Simulation summary

Li2Fe(CO3)2 (P21/c) | r2SCAN+U | electron density of states mass 31 m_e | effective density of conduction states at 300 K 4.3e+21 per cm³ | distance to the next conduction band of its spin 0.36 eV | hole mass 21 m_e | hole density of states mass 16 m_e | effective density of valence states at 300 K 1.6e+21 per cm³
CsLuP₂O₇ (P2₁/c, no. 14) | r²SCAN | electron density of states mass 0.49 m_e | effective density of conduction states at 300 K 8.7e+18 per cm³ | distance to the next conduction band 1.06 eV | hole mass 16 m_e | hole density of states mass 9.9 m_e | effective density of valence states at 300 K 7.9e+20 per cm³
CaVO2(PO4) (P21/c) | r²SCAN | electron density of states mass 13 m_e | effective density of conduction states at 300 K 1.2e+21 per cm³ | distance to the next conduction band 0.00 eV | hole mass 4.6 m_e | hole density of states mass 4.8 m_e | effective density of valence states at 300 K 2.6e+20 per cm³
Ca₄Bi₆O₁₃ (calcium bismuth oxide) (Amm2, no. 38) | r²SCAN | electron density of states mass 1.7 m_e | effective density of conduction states at 300 K 5.7e+19 per cm³ | distance to the next conduction band 0.47 eV | hole mass 1.4 m_e | hole density of states mass 1.5 m_e | effective density of valence states at 300 K 4.6e+19 per cm³
Rb₂LiVBr₆ (rubidium lithium vanadium bromide) (C2/m, no. 12) | r2SCAN+U+rVV10 | electron density of states mass 14 m_e | effective density of conduction states at 300 K 1.3e+21 per cm³ | distance to the next conduction band of its spin 1.19 eV | hole mass 11 m_e | hole density of states mass 8.8 m_e | effective density of valence states at 300 K 6.5e+20 per cm³
Li₁₄P₂O₃N₆ (P3̄, no. 147) | r²SCAN | electron density of states mass 0.66 m_e | effective density of conduction states at 300 K 1.3e+19 per cm³ | distance to the next conduction band 0.54 eV | hole mass 3.2 m_e | hole density of states mass 11 m_e | effective density of valence states at 300 K 9.8e+20 per cm³
CaGdCuTeSe₂ (Cmcm, no. 63) | r2SCAN+rVV10 | electron density of states mass 1.5 m_e | effective density of conduction states at 300 K 4.4e+19 per cm³ | distance to the next conduction band of its spin 0.41 eV | hole mass 0.59 m_e | hole density of states mass 1.7 m_e | effective density of valence states at 300 K 5.3e+19 per cm³
Tl2FeP2O6 (C2/m) | r2SCAN+U | electron density of states mass 3.9 m_e | effective density of conduction states at 300 K 1.9e+20 per cm³ | distance to the next conduction band of its spin 0.08 eV | hole mass 11 m_e | hole density of states mass 14 m_e | effective density of valence states at 300 K 1.4e+21 per cm³
KHTeOF₄ (P2₁, no. 4) | r²SCAN | electron density of states mass 1.8 m_e | effective density of conduction states at 300 K 5.8e+19 per cm³ | distance to the next conduction band 0.37 eV | hole mass 9.5 m_e | hole density of states mass 18 m_e | effective density of valence states at 300 K 1.9e+21 per cm³
BaSr₂CaTe₄ (barium strontium calcium telluride) (P2/m, no. 10) | r2SCAN+rVV10 | electron density of states mass 0.83 m_e | effective density of conduction states at 300 K 1.9e+19 per cm³ | distance to the next conduction band 0.00 eV | hole mass 0.66 m_e | hole density of states mass 0.94 m_e | effective density of valence states at 300 K 2.3e+19 per cm³
AcVO4 (I41/amd) | r²SCAN | electron density of states mass 1.3 m_e | effective density of conduction states at 300 K 3.6e+19 per cm³ | distance to the next conduction band 0.60 eV | hole mass 2.0 m_e | hole density of states mass 7.5 m_e | effective density of valence states at 300 K 5.1e+20 per cm³
RhGeTe (P21) | r²SCAN | electron density of states mass 1.3 m_e | effective density of conduction states at 300 K 3.7e+19 per cm³ | distance to the next conduction band 0.31 eV | hole mass 0.53 m_e | hole density of states mass 1.3 m_e | effective density of valence states at 300 K 3.9e+19 per cm³